Simulation summary

an As vacancy near the interface of Al2O3 on As-terminated GaAs(001), 0.7 Å into the GaAs from interface 1, the upper As-terminated (001) face of GaAs against Al2O3
functional: DFT-HSE06
remark: one site in one model; shallow levels aren't counted; includes a wider rearrangement of the stack; the defect moves or rebonds away from this site
stable charge state at the VBM of GaAs: 0.00 e
charge state with the lowest formation energy for EF at the CBM of GaAs: -1 e

substitutional Ga on the As site near the interface of Al0.25Ga0.75As grown pseudomorphically on GaAs(001), 0.9 Å into the GaAs from interface 1, site bonded to 4 Ga
functional: TASK
remark: one site in one model; shallow levels aren't counted
stable charge state at the VBM of GaAs: 0.00 e
charge state with the lowest formation energy for EF at the CBM of GaAs: -2 e